First-principles data

crystal & method & remark & fractional contribution of the additive to the nitride etch rate & common logarithm of the nitride etching rate in nanometres per minute & log10 selectivity towards nitride \\
\hline
HF with added CF₃CO₂H (7000 Pa, 255 °C) & B3LYP-D3(BJ) saddle energies with OrbMol vibrations in Eyring rates & the pressure is the additive's, beside 1,000 Pa of HF & 0.96 & -1.48 & 4.11 \\